Compound, Space group, Functional, Result
MgZn₅Se₆, No. 156, DFT-PBEsol, elastic constant C13 37.11 GPa; elastic constant C33 115.2 GPa; elastic constant C44 19.32 GPa; polycrystalline Poisson's ratio ν (Hill average) 0.324; longitudinal wave velocity of the polycrystalline aggregate 4.340 km/s; v_t (polycrystal) 2.215 km/s
Zr₅Li, No. 123, MS-PBEl, density of states N(E) averaged over approximately E_F ± 0.2 eV 1.135 states/eV per atom